Calculated properties

Compound & Symmetry & Method & Elastic constant C11 [GPa] & Elastic constant C12 [GPa] & Elastic constant C13 [GPa] & Elastic constant C33 [GPa] & Elastic constant C44 [GPa] & Highest zone-centre vibration of the computed cell [cm⁻¹] \\
\hline
Zr3Pb & P63/mmc & PET-OMat-S (machine-learned potential) & 19.48 & 200.4 & 62.56 & 153.0 & 31.65 & 180.7 \\